Q: What does HISS give for V_O defect in the interface region of Al2O3 on Al0.25Ga0.75N(0001) (3.1 Å inside the a-Al2O3 layer, measured from interface 1 with the Ga-face (0001) of Al0.25Ga0.75N, site bonded to 3 Al atoms, with the Fermi level at the Al0.25Ga0.75N VBM and the O2 molecule as the chemical-potential reference) (remark: one site in one model; not converged with the cell's size; a lower structure may be missing; not checked against measurements)?
A: The E_f (q = +2) is -0.17 eV.

Q: What does r2SCAN+rVV10 on rescaled rev-vdW-DF2 geometries give for Mg_Si in TiSi(210) (Si/Ti-terminated, site depth 5.0 Å) (cell axes ordered b < c < a) (remark: the same calculation in rev-vdW-DF2 missed its lab check on pure metals)?
A: The reaction energy ΔE for host + Mg(s) → Mg-substituted host + Si(s) is 2.79 eV.

Q: What does a mean-field microkinetic model on RPBE//rev-vdW-DF2 (worse than guessing on published processes) give for thermal ALD of TiSi2 on Si-terminated C49-TiSi2(021) (axes a < c < b) from Ti(N(CH3)2)2Cl2, then Si2H6 (doses: 10 Pa for 2 s then 100 Pa for 10 s, with 5 s purges) (remark: this model missed its lab check; growth from the precursor alone may be false; the model has no sink for the precursor's carbon, so any that stays limits growth; some by-products' volatility is assumed; no growth of TiSi2; that may be false, as this functional puts deposition too far uphill; not yet steady)?
A: The net GPC (Si, 400 °C) is 0.00 atoms/nm² and the net GPC (Ti, 400 °C) is 0.00 atoms/nm².

Task: estimate the rev-vdW-DF2 result for the reaction 7/2 W(s) + SiH(CH3)3(g) → 1/2 WSi2(s) + 3 WC(s) + 5 H2(g) (remark: not checked against measurements).
Answer: reaction energy (electronic) 0.30 eV, reaction Gibbs energy at 200 °C with all gaseous species at partial pressures of 1 bar -2.46 eV, reaction Gibbs energy at 300 °C with all gaseous species at partial pressures of 1 bar -2.84 eV and reaction Gibbs energy at 400 °C with all gaseous species at partial pressures of 1 bar -3.24 eV

Task: estimate the DFT-HSE06 result for an O vacancy with added N near the interface of amorphous Al2O3 on bixbyite In2O3(001) (5.2 Å into the amorphous Al2O3 from interface 1) (remark: one site in one model; a nearby site is lower; a lower state of another sort isn't counted; a lower structure may be missing; the passivant doesn't stay bonded at the defect; includes a wider rearrangement of the stack; its depth differs with its charge; not checked against measurements).
Answer: binding energy relative to an isolated N atom (positive when bound) with the Fermi level at the valence band maximum of bixbyite In2O3 10.10 eV

Task: estimate the HSE06-D3(BJ)//r2SCAN+rVV10 with a ωB97M-V cluster correction result for the etch step (*Si)(*SiH)2Si(OCH3) + H2O(g) → (*Si)(*SiH)Si(OCH3)(OH) + *SiH2 (H2O breaking the Si-Si chain bond) on (110) surface of silicon with every outermost atom terminated by a single hydrogen atom (1.25 nm² supercell) (remark: r2SCAN+rVV10 missed its lab check on barriers).
Answer: activation energy Ea with respect to the adsorbed reactant state 2.31 eV, ΔE‡ measured from the separated reactants 2.13 eV, energy barrier for the reverse reaction 1.89 eV and overall activation energy (maximum energy increase from any state to any subsequent state) 2.31 eV

Q: What does harmonic transition-state theory on r2SCAN+rVV10//rev-vdW-DF2 give for O abstraction from N2O* forming N2* and O* on Mo(110) functionalized with 2.3 acac per nm² (1.75 nm² cell, acac: acetylacetonate) (remark: the same calculation in rev-vdW-DF2 missed its lab check on clean surfaces' barriers; the layer rearranges into a higher form than its reference, and a lower one may exist; an adsorbed state may be short-lived; it may split as it lands; the layer has a lower arrangement that the search missed)?
A: The 200 °C forward rate constant, log10(k/s⁻¹) is 12.6, the 300 °C forward rate constant, log10(k/s⁻¹) is 12.7 and the 400 °C forward rate constant, log10(k/s⁻¹) is 12.8.

Q: What does r2SCAN+rVV10 give for a single adsorbed aluminum atom on (110)-oriented tungsten strained 3% in biaxial tension (remark: this method missed its lab check on metal adatoms)?
A: The Ead, free-atom reference (negative for exothermic adsorption) is -4.525 eV.